Calculated properties

We ran PBEsol on indium at the zinc position in Cd₂ZnS₂Se (P3m1) (on 1 of 4 sublattice sites) (remark: doubtful) and found that its total magnetization of the cell is 0.108 μB and its largest atomic spin magnetic moment is 0.036 μB.
We ran PBE on RuNiSi₄ (C2/m) and found that its DOS near E_F (about ±0.4 eV) is 0.275 states/eV per atom.
When an atomically thin sheet of ordered BiSbSe₁.₅Te₁.₅ (C2/m) (2L) is calculated with PBE+D3, the valence band maximum below the vacuum level is 5.10 eV.
Measurements on CdF2 (Fm-3m) find an ionisation energy of 11.7 eV (photoemission threshold, UPS). When fluorite cadmium(II) fluoride(110) (Fm3̄m) (thickness t = 11.2 Å) is calculated with LDA, the valence band maximum below the vacuum level is 7.64 eV.
When delta-Pd₂Al₃(0001) (thickness t = 5.2 Å) is calculated with LDA, the DOS near E_F (about ±0.2 eV) is 0.362 states/eV per atom.
We ran PBEsol on sulfur at the antimony position (next to 3 Ge and 1 Hg) in HgGeSb₂ (R3m) (on 1 of 14 sublattice sites) and found that its DOS near E_F (about ±0.4 eV) is 0.349 states/eV per atom.
When Ta₂W₂CN₃(112̄0) (P3m1) (thickness t = 4.4 Å) is calculated with PBEsol, the surface energy σ is 3.25 J/m².
When MoNbTe₄ (P6̄m2) is calculated with rev-vdW-DF2, the DOS near E_F (about ±0.4 eV) is 0.463 states/eV per atom.
We ran PBEsol on TiNiSi₂ (Pmmm) and found that its DOS near E_F (about ±0.4 eV) is 0.509 states/eV per atom.
When ordered YSc₃Al₀.₅Ga₀.₅N₅ (P1) is calculated with PBE (remark: doubtful: it includes the strain energy of another functional's geometry), the mixing enthalpy with respect to Cm YSc₃AlN₅ and Cm YSc₃GaN₅ is 0.526 meV/atom.
We ran PBE+D4 on the (110) face of AlSb (aluminum antimonide) (thickness t = 13.1 Å) (remark: doubtful: it includes the strain energy of another functional's geometry) and found that its surface energy σ is 0.76 J/m².
We ran LDA on TiGeSi(001) (C2/c) (thickness t = 10.9 Å) and found that its surface energy σ is 2.05 J/m².
When ordered AlP₀.₅Sb₀.₅(112̄0) (P3m1) (thickness t = 8.2 Å) is calculated with PBEsol, the calculated direct band gap is 1.232 eV.
When the (001) face of HoN (holmium mononitride) (Fm3̄m) (thickness t = 4.8 Å) is calculated with PBEsol, the magnetic moment per atom is 2.00 μB per atom.
We ran PBEsol on a (010)-oriented slab of TiAl₂ (thickness ≈ 12 Å, Ru substituted for the outermost Al) and found that its DOS near E_F (about ±0.2 eV) is 0.794 states/eV per atom.
We ran PBE on a neutral N vacancy (next to 2 Al and 4 Sc) in ScAlN2 (P4/mmm) (32-atom cell) and found that its calculated maximum gap around the Fermi energy is 0.361 eV and its calculated occupied-unoccupied gap is 0.000 eV.
When AlGa₂B₃N₆(010) (Cm) (thickness t = 4.3 Å) is calculated with LDA, the electron affinity (EA) is 4.64 eV.
When platinum at the cobalt position in B20 cobalt monogermanide (P2₁3) (on 1 of 16 sublattice sites) is calculated with PBE, the substitutional energy is 0.13 eV.
When a (101̄0)-oriented slab of CuNiTe₂ (thickness t ≈ 7 Å) is calculated with LDA, the DOS near E_F (about ±0.2 eV) is 0.856 states/eV per atom.
In the lab, bulk In2O3 (bixbyite, Ia-3) shows a band gap of 2.93 eV. We ran rev-vdW-DF2 on the (110) surface of In2O3 (C2/m) (6.4 Å film) and found that its calculated bandgap energy is 1.26 eV.
Measurements on Y2O3 (cubic, Ia-3) find a mean surface energy of 1.66 J/m² (surface enthalpy). We ran LDA on A-type yttrium(III) oxide(112̄0) (P3̄m1) (thickness t = 5.5 Å) and found that its surface energy σ is 1.88 J/m².
We ran HSEsol on Li₂MnFeV₂O₈ (C2/m) and found that its largest atomic spin magnetic moment is 4.047 μB.
We ran PBEsol on Y2Re4SiGeC2 (Amm2) and found that its average distance from Ge to its 6 nearest neighbors is 2.515 Å.
When tantalum at the tungsten position in a sheet of ordered W₀.₅Mo₀.₅O₃ (on 1 of 4 sublattice sites) is calculated with PBEsol, the a is 3.737 Å, the lattice parameter b is 3.769 Å, the geometric thickness (center to center of the outermost atoms) is 6.413 Å, the doped-site bond distance d_avg, averaged over the 5 nearest neighbours is 1.932 Å and the relative change in area per atom is 0.784 %.